{"compound": "IrMn5V6", "space_group": "Immm", "method": "r2SCAN", "calculated band gap with SOC [eV]": 0.00}
{"compound": "Cu2MnP2O8", "space_group": "P1", "method": "r2SCAN+U", "second-order elastic constant C11 [GPa]": 163, "second-order elastic constant C12 [GPa]": 63.8, "second-order elastic constant C13 [GPa]": 66.6, "second-order elastic constant C22 [GPa]": 121, "second-order elastic constant C23 [GPa]": 65.8, "second-order elastic constant C33 [GPa]": 175}
{"compound": "Cu3Sr2O5", "space_group": "Immm", "method": "r2SCAN", "conduction-band effective mass [m_e]": 3.40}
{"compound": "Au4Pd4Ta", "space_group": "I4/mmm", "method": "r2SCAN", "average Bader charge of Ta [e]": 1.74, "average Bader charge of Pd [e]": -0.18, "average Bader charge of Au [e]": -0.25}
{"compound": "C34H24Cl2O6", "space_group": "P-1", "method": "r2SCAN+rVV10", "effective electron mass at 2° to the [1−11] direction [m_e]": 2.1, "effective electron mass at 20° to the [1−1−1] direction [m_e]": 38}
{"compound": "InAu12Ag3", "space_group": "P-6m2", "method": "r2SCAN", "density of states at the Fermi energy [per eV per atom]": 0.30}
{"compound": "Zn3Au2Cu3", "space_group": "Pmmm", "method": "r2SCAN", "σ_abs/V for a small spherical nanoparticle in water at λ = 400–700 nm [μm²/μm³]": 22, "σ_abs/V for a small spherical nanoparticle in water at λ = 700–1350 nm [μm²/μm³]": 0.80}
{"compound": "BaHfF6", "space_group": "R-3m", "method": "HSE06", "calculated band gap [eV]": 9.30}
{"compound": "BiInMoO6", "space_group": "P-31c", "method": "r2SCAN", "average atomic basin volume of bismuth from Bader analysis [Å^3]": 18.0, "average atomic basin volume of indium from Bader analysis [Å^3]": 11.6, "average atomic basin volume of molybdenum from Bader analysis [Å^3]": 8.5, "average atomic basin volume of oxygen from Bader analysis [Å^3]": 14.0}
{"compound": "Pd8TaTi2", "space_group": "C2/m", "method": "r2SCAN", "wavelength of the reflectance dip [nm]": 480, "reflectance at the dip [%]": 53}
{"compound": "RbCu2OsCl8", "space_group": "P-1", "method": "HSE06", "calculated band gap [eV]": 0.67}
{"compound": "OsTlOCl4", "space_group": "C2/m", "method": "r2SCAN+rVV10", "effective hole mass parallel to b [m_e]": 0.31, "m_h* (3° from c) [m_e]": 0.62, "m_h* (3° from a*) [m_e]": 12}
{"compound": "Al6IrCa", "space_group": "P4/mmm", "method": "r2SCAN", "Im ε_inter at ħω = 3 eV": 14, "Im ε_inter at ħω = 5 eV": 5.5}
{"compound": "NaBa2LaS4", "space_group": "P2/m", "method": "r2SCAN + SOC", "SOC-induced valence-band spin splitting [meV]": 0.00, "k-linear spin-splitting coefficient of the valence band [eV Å]": 0.00, "spin-splitting energy ΔE (CB) [meV]": 0.00, "SOC-induced spin-splitting parameter α (conduction band) [eV Å]": 0.00}
{"compound": "Eu2GeSe4", "space_group": "P21/m", "method": "r2SCAN+rVV10", "E above hull [meV/atom]": 34, "atomization energy per atom [eV/atom]": 4.26, "calculated density [g/cm^3]": 6.10, "experiment": "density = 5.77 g/cm³ (β, monoclinic, 673 K, calculated from X-ray cell)"}
{"compound": "In5Au2Zr4", "space_group": "P2/m", "method": "r2SCAN", "reflectance at 450 nm [%]": 51, "reflectance at 550 nm [%]": 52, "reflectance at 633 nm [%]": 55, "reflectance at 650 nm [%]": 55}
{"compound": "RuNiLaP2", "space_group": "I-4m2", "method": "r2SCAN", "P-site V_zz [×10²¹ V/m²]": 1.34, "EFG asymmetry parameter η at the P site": 0.21}
{"compound": "MnRbI3", "space_group": "P-1", "method": "r2SCAN+U+rVV10", "hole mass m_h at 10 degrees from [111] [m_e]": 2.6, "m_h* (17° from a*) [m_e]": 22, "hole mass m_h at 4 degrees from [01−1] [m_e]": 32}
{"compound": "Li2MnCr2Ti2P6O24", "space_group": "P-1", "method": "r2SCAN+U", "manganese 3d occupation number per atom": 5.1, "occupied Mn 3d band center relative to the valence band maximum [eV]": -2.16, "chromium 3d occupation number per atom": 4.0, "occupied Cr 3d band center relative to the valence band maximum [eV]": -2.26, "titanium 3d occupation number per atom": 1.9, "occupied Ti 3d band center relative to the valence band maximum [eV]": -4.65}
{"compound": "Ag3Cr(NH3)6(CN)6·2H2O", "space_group": "P-1", "method": "r2SCAN+rVV10", "m_h* (18° from a*) [m_e]": 4.6, "m_h* (18° from b) [m_e]": 14, "m_h* (2° from c) [m_e]": 42}
{"compound": "Bi3SbSe3", "space_group": "P21/m", "method": "r2SCAN", "r2SCAN band gap without spin-orbit coupling [eV]": 0.56}
{"compound": "Hg2BiCsS4", "space_group": "I222", "method": "HSE06", "calculated direct gap E_g^dir [eV]": 2.14, "calculated band gap with SOC [eV]": 1.72, "calculated lowest direct bandgap including spin-orbit interaction [eV]": 1.77}
{"compound": "AlTcTh", "space_group": "Pnma", "method": "r2SCAN", "average Bader charge of Th [e]": 1.21, "average Bader charge of Tc [e]": -2.19, "average Bader charge of Al [e]": 0.98}
{"compound": "NiCoSrSi2", "space_group": "I-4m2", "method": "r2SCAN", "elastic shear modulus [GPa]": 59.5, "modulus of elasticity [GPa]": 140, "lateral contraction ratio ν": 0.18, "calculated density [g/cm^3]": 5.19, "modulus of hydrostatic compression [GPa]": 65.7, "universal anisotropic index": 1.4}